{"compound": "α-quartz SiO2(10-10) with 7.6 vicinal silanols per nm²", "system": "etch step (*O)3SiF + Cl2(g) → (*O)2SiClF + *OCl (Cl2 breaking the Si-O back bond), 1.31 nm² cell", "method": "rev-vdW-DF2//r2SCAN+rVV10", "remark": "r2SCAN+rVV10 missed its lab check on barriers; a lower path may exist; the reference surface relaxed to a lower form", "activation barrier (from the adsorbed state) [eV]": 3.60, "transition-state energy (relative to the separated reactants) [eV]": 3.27, "reverse barrier [eV]": 0.88, "overall barrier (largest rise from any state to a later one) [eV]": 3.60}
{"compound": "β-Si3N4(0001) with 6.0 NH2 and 6.0 NH per nm²", "system": "reaction N-H* + SiHMe(OEt)2 → N-SiHMe(OEt)* + EtOH (first ligand exchange), 1.50 nm² cell", "method": "HSE06-D3(BJ)//r2SCAN+rVV10", "remark": "r2SCAN+rVV10 missed its lab check on barriers; a higher saddle may lie on the way", "activation barrier (from the adsorbed state) [eV]": 1.32, "transition-state energy (relative to the separated reactants) [eV]": 0.54, "reverse barrier (from the adsorbed products) [eV]": 0.77, "overall barrier (largest rise from any state to a later one, desorption included) [eV]": 1.32}
{"compound": "Ge(100)-(2×1), with one H on each dimer atom", "system": "etch step (*Ge)2GeF2 + HF(g) + HF(g) → (*Ge)GeF3 + *GeH + HF(g) (HF breaking the Ge-Ge back bond, with a second HF as the proton's relay; once the site has reacted with 1 HF), 1.28 nm² cell", "method": "rev-vdW-DF2//r2SCAN+rVV10", "remark": "r2SCAN+rVV10 missed its lab check on barriers; a lower path may exist", "activation barrier (from the adsorbed state) [eV]": 2.02, "transition-state energy (relative to the separated reactants) [eV]": 1.15, "reverse barrier (from the adsorbed products) [eV]": 1.42}